DFT results

formula & space group & case & functional & remark & result & measured \\
\hline
Ga$_{2}$CS & R3m & uniaxial [0001] strain of +2% & HSE06@PBE & - & calculated band gap E$_{g}$ 1.79 eV & - \\
ScGaN$_{2}$ & R$\bar{3}$m & - & GGA-PBE & without LO-TO splitting & maximum zone-center phonon frequency (no LO-TO splitting) 619 cm-1 & - \\
WMo & P4/mmm & on the lattice of WRu & GGA-PBE & - & ⟨d$_{NN}$⟩ 2.755 Å; average distance from the Mo site to its 12 nearest neighbors 2.769 Å & - \\
ilmenite-type manganese metagermanate & - & uniaxial [0001] strain of +2% & GGA-PBEsol & - & strain averaged over the two transverse directions -0.485 % & - \\
Pb$_{4}$S$_{2}$SeTe & Pm & under biaxial strain of +1.5% in the (100) plane & LDA (VWN) & doubtful: the gap is so narrow that the bands may be inverted & CBM effective mass 0.31 m0 & - \\
anduoite (ruthenium diarsenide) & - & uniaxial [010] strain of +0.75% & GGA-PBE & - & directionally averaged hole effective mass (harmonic mean) 0.283 m0; elastic strain energy 0.994 meV/atom; uniaxial stress (tension positive) 2.428 GPa & - \\
Nb5Ge3 & I4/mcm & +1% biaxial strain in the (001) plane & r²SCAN & - & unit-cell edge length a 6.749 Å; lattice constant c 11.93 Å; crystal density 8.341 g/cm³; ⟨d$_{NN}$⟩ 2.642 Å; minimum first-shell distance around Nb 2.629 Å; longest Nb bond length in the first coordination shell 3.219 Å & unstrained Nb5Ge3 (W5Si3 type, I4/mcm): density = 8.55 g/cm³ (X-ray density); unstrained Nb5Ge3 (α, Mo5Si3 type, I4/mcm): a = 10.148, c = 5.152 Å \\
TaNi$_{2}$ & I4/mmm & - & GGA-PBE & - & unit-cell edge length a 3.173 Å; lattice constant c 7.899 Å; crystal density 12.46 g/cm³; ⟨d$_{NN}$⟩ 2.599 Å; minimum first-shell distance around Ni 2.599 Å; longest Ni bond length in the first coordination shell 2.638 Å & a = 3.16, c = 7.95 Å (Cr2Al type, X-ray powder diffraction) \\
ScP2 & P6/mmm & - & GGA-PBEsol & - & E$_{f}$ -0.58 eV/atom & - \\
Rb4Au7Sn2 & R-3m & - & WC & - & density of states N(E) averaged over approximately E$_{F}$ ± 0.4 eV 0.229 states/eV per atom & - \\
AgCuAl2 & R3m & - & EAM (force field) & doubtful: it relaxed to a cell whose proportions differ from the given one's by over 8% & bulk modulus B 110 GPa & - \\
Sr$_{2}$HfSnO$_{6}$ & Fm$\bar{3}$m & - & GGA-PBE & - & mean atomic volume 14.1 Å³ per atom & - \\